Calculated properties

monoclinic ordered Ni2Ge0.25Si0.75 (Pm), V_Ni^{0} defect (site 2 of 8), supercell of 24 atoms by DFT (PBE) => average DOS within approximately ±0.4 eV of the Fermi level 0.425 states/eV per atom
CaCu5-type SrCu5 (P6/mmm), Zr substituting for Sr, 25% Zr by DFT (PBEsol) => average DOS within approximately ±0.4 eV of the Fermi level 0.492 states/eV per atom
tetragonal SnCoAu2 (P4mm) by DFT-LDA => average DOS within approximately ±0.4 eV of the Fermi level 0.778 states/eV per atom, spin polarization near the Fermi level -34.22 %, highest spin magnetic moment among all atomic sites 0.837 Bohr magnetons
orthorhombic ScGdSi2 (Amm2) by DFT (PBE) => average DOS within approximately ±0.4 eV of the Fermi level 0.640 states/eV per atom, spin polarization near the Fermi level -10.75 %, highest spin magnetic moment among all atomic sites 6.995 Bohr magnetons
hexagonal AgLi2P (P63/mmc), Mn_Ag defect, substituted fraction x = 1/6 by DFT (PBE) => average DOS within approximately ±0.4 eV of the Fermi level 0.176 states/eV per atom, spin polarization near the Fermi level -55.59 %, cell spin magnetic moment 4.102 Bohr magnetons, highest spin magnetic moment among all atomic sites 3.948 Bohr magnetons
Ga3BP3Sb (Pmm2), N substituting for P (site 3 of 3), 1 in 12 by DFT-LDA => average DOS within approximately ±0.4 eV of the Fermi level 0.178 states/eV per atom
CoNi4Si10 (Immm), In substituting for Si (next to 2 Co, 2 Ni and 6 Si), 5% In by DFT (PBEsol) (remark: doubtful: the average over energy may be far from the value at the Fermi level itself, and can even change the other way) => average DOS within approximately ±0.4 eV of the Fermi level 0.222 states/eV per atom
rhombohedral ordered In0.5GaAl0.5Se3 (R3), V_Ga^{0} defect (site 1 of 2), supercell of 30 atoms by DFT (PBEsol) (remark: doubtful) => average DOS within approximately ±0.4 eV of the Fermi level 0.415 states/eV per atom
Al2In2Sb3N (Cmm2) by MS2 (remark: doubtful) => average DOS within approximately ±0.4 eV of the Fermi level 0.245 states/eV per atom
MgAl2 (I4/mmm), neutral Al-on-Mg antisite, 27-atom cell by DFT (r2SCAN) => average DOS within approximately ±0.4 eV of the Fermi level 0.379 states/eV per atom
monoclinic Sn4Au4NiCuAg2 (C2/m) by WC => average DOS within approximately ±0.4 eV of the Fermi level 0.414 states/eV per atom
MgCNi3 (Pm-3m), P substituting for C, 1 in 8 by DFT (r2SCAN) => average DOS within approximately ±0.4 eV of the Fermi level 0.551 states/eV per atom
rutile CrO2 (P42/mnm), Ga substituting for Cr, 1 in 8 by DFT-LDA => average DOS within approximately ±0.4 eV of the Fermi level 0.376 states/eV per atom, spin polarization near the Fermi level 99.36 %, cell spin magnetic moment 13 Bohr magnetons, highest spin magnetic moment among all atomic sites 2.172 Bohr magnetons
monoclinic ordered PtNiGe0.75Si1.25 (Pm) by rev-vdW-DF2 => average DOS within approximately ±0.4 eV of the Fermi level 0.281 states/eV per atom
TiN (titanium nitride) by DFT (PBE) => average DOS within approximately ±0.4 eV of the Fermi level 0.417 states/eV per atom
rhombohedral WC (tungsten carbide) (R3m), V_W^{0} defect (site 1 of 2), supercell of 28 atoms by rev-vdW-DF2 => average DOS within approximately ±0.4 eV of the Fermi level 0.450 states/eV per atom
A15 niobium-germanium (Pm-3n) by DFT (PBE) (remark: doubtful) => average DOS within approximately ±0.4 eV of the Fermi level 1.043 states/eV per atom
modified-fluorite ruthenium(IV) oxide, N_i^{0} defect, supercell of 24 atoms by DFT (r2SCAN) => average DOS within approximately ±0.4 eV of the Fermi level 0.459 states/eV per atom
hexagonal Os2Lu (P63/mmc) by MS2 => average DOS within approximately ±0.4 eV of the Fermi level 0.899 states/eV per atom
α-diplatinum silicide by DFT (PBEsol) => average DOS within approximately ±0.4 eV of the Fermi level 0.269 states/eV per atom
Sc5Ta5Ge6 (Pm), Bi substituting for Ge (site 3 of 6), 16.7% Bi by DFT-LDA => average DOS within approximately ±0.4 eV of the Fermi level 0.702 states/eV per atom
monoclinic NbZrHfN3 (C2) by DFT (PBEsol) => average DOS within approximately ±0.4 eV of the Fermi level 0.336 states/eV per atom
trigonal SnZrS2Te2 (P3m1), La_Zr defect, substituted fraction x = 1/4 by DFT (PBEsol) => average DOS within approximately ±0.4 eV of the Fermi level 0.333 states/eV per atom
rhombohedral LaSbRu2O6 (R3), N_O defect (next to 2 Ru), doped with 16.7% nitrogen by LAK (remark: doubtful: the average over energy may be far from the value at the Fermi level itself, and can even change the other way) => average DOS within approximately ±0.4 eV of the Fermi level 0.384 states/eV per atom